{"compound": "gallium(III) nitride (GaN)", "system": "substitutional Mn impurity at the Ga site complexed with Li at an interstitial site, charge +1, spin 2, about C1 symmetry, nucleus: N with 1 Li at 1.93 Å, 3 Ga at 1.95 to 1.99 Å and 1 Mn at 2.13 Å, 2.13 Å from the atom with the most spin", "method": "DD-PBE0 on HSE06 geometries", "isotropic ¹⁴N hyperfine coupling a [MHz]": 5.31, "axial ¹⁴N hyperfine coupling b (A∥ = a + 2b) [MHz]": 0.66, "quadrupole coupling eQVzz/h of ¹⁴N [MHz]": -0.88, "net spin on the atom (in its Voronoi cell) [electrons]": 0.065}
{"compound": "aluminium nitride (AlN)", "system": "substitutional Hf impurity at the Al site complexed with H at an interstitial site, charge +1, spin 1/2, about Cs symmetry, nucleus: N with 3 Al at 1.90 to 1.92 Å and 1 Hf at 2.06 Å, 2.19 Å from the atom with the most spin", "method": "PBEsol on HSE06 geometries", "remark": "this charge is never the stable one", "isotropic ¹⁴N hyperfine coupling a [MHz]": 5.20, "axial ¹⁴N hyperfine coupling b (A∥ = a + 2b) [MHz]": 2.89, "quadrupole coupling eQVzz/h of ¹⁴N [MHz]": -0.76, "net spin on the atom (in its Voronoi cell) [electrons]": 0.053}